DFT (PBE) run on tetragonal TaAlCa2O6 (space group P4/mmm, tetragonal) (remark: doubtful) finished: hole eff. mass (directional harmonic avg.) = 1.217 m₀
DFT (PBE) run on TiWO5 (space group I4mm), at 6 GPa finished: theoretical band gap = 0.83 eV
r2SCAN meta-GGA run on SnO, two-dimensional (2D) nanosheet finished: VBM depth below vacuum = 5.68 eV
HSE06@PBE run on trigonal Zn3Mg3S5Se (space group P3m1, trigonal), using the Cd3Zn3S5Se cell parameters finished: theoretical band gap = 2.66 eV